magnesium metagermanate (Pbca, #61) / r²SCAN / distance to the next valence band 0.00 eV
Ca₂Ba₂As₂O (I4/mmm, #139) / r²SCAN+rVV10 / distance to the next valence band 0.00 eV
C₁₃H₉NO₄ (P1̄, #2) / r²SCAN+rVV10 / distance to the next valence band 0.12 eV
Ca4SnS5 (I4) / r²SCAN / distance to the next valence band 2.02 eV
InY₂Na₃O₆ (C2/m, #12) / r²SCAN / distance to the next valence band 0.01 eV
RbAgMgSe2 (Cmme) / r²SCAN+rVV10 / distance to the next valence band 0.50 eV
monoclinic LaTaO4 (P21/c) / r²SCAN / distance to the next valence band 0.00 eV
cesium tin iodide (Pnma, #62) / r²SCAN+rVV10 / distance to the next valence band 0.69 eV